DFT results

Q: What does mBJ give for Y2Se3 (yttrium(III) selenide) in C2/m ((001)-plane biaxial strain: +1.5%)?
A: The calculated smallest direct gap is 2.267 eV.

Task: estimate the TPSSh result for ordered InP0.2As0.8 in I-4m2.
Answer: calculated smallest direct gap 0.329 eV

Q: What does HSE06 give for TeO3 (tellurium trioxide) in R-3c (uniaxially strained by +1% along [0001])?
A: The calculated smallest direct gap is 2.809 eV.

Task: estimate the r2SCAN+rVV10+SOC result for AgPbSeF in P4/nmm ((001)-plane biaxial strain: -1.5%).
Answer: calculated smallest direct gap 1.780 eV

Task: estimate the HSE06 result for Cd2MgTe3 in Imm2.
Answer: calculated smallest direct gap 2.058 eV

Task: estimate the TM result for RbCuO2 in Cmcm.
Answer: calculated smallest direct gap 1.475 eV

Task: estimate the DD-RSH-CAM result for ZnIn2SiO6 in R-3.
Answer: calculated smallest direct gap 4.797 eV

Q: What does evGW@r2SCAN give for InAl7N5AsP2 in Pm (uniaxially strained by +2% along [010])?
A: The calculated smallest direct gap is 1.127 eV.

Q: What does HSE06 give for ilmenite-type ZnTiO3 in R-3?
A: The calculated smallest direct gap is 4.885 eV.
In the lab, ZnTiO3 (R-3) shows a band gap of 3.06 eV.

Q: What does HSE06+D3(BJ) give for ordered In0.125Ga0.875Se0.75S0.25 in P3m1 (external pressure of 2 GPa)?
A: The calculated smallest direct gap is 1.799 eV.

Q: What does PBEsol give for ordered Al0.75In0.25P0.75As0.25 in Pmm2?
A: The calculated smallest direct gap is 1.474 eV.

Q: What does HSE06 give for Ag2TeI4 in I4/m ((100)-plane biaxial strain: +0.8%)?
A: The calculated smallest direct gap is 2.486 eV, the energy relative to the unstrained cell is 0.292 meV/atom and the mean in-plane stress, positive in tension is 0.139 GPa.

Task: estimate the LDA result for wurtzite magnesium telluride in P6_3mc ((0001) biaxial strain, ε_∥ = +3%, ε_⊥ = 0).
Answer: calculated smallest direct gap 2.100 eV
As measured, unstrained MgTe (β, wurtzite, P63mc) has a band gap of 3.49 eV (direct).

Task: estimate the B1WC result for Ga2O3 (gallium(III) oxide) in R-3 (external pressure of 9 GPa).
Answer: calculated smallest direct gap 4.945 eV
Measurements on Ga2O3 (β, C2/m) at ambient pressure find a smallest direct gap of 4.9 eV (ARPES).

Task: estimate the PBEsol result for Bi2OTe2 in Cmc21.
Answer: calculated smallest direct gap 0.682 eV

Task: estimate the LC-ωPBE result for ZnSe in R3m (+1% biaxial strain in the (0001) plane).
Answer: calculated smallest direct gap 7.090 eV, energy relative to the unstrained cell 2.079 meV/atom and mean in-plane stress, positive in tension 1.497 GPa
In experiments on ZnSe (F-43m), the band gap is 2.7 eV (p-type).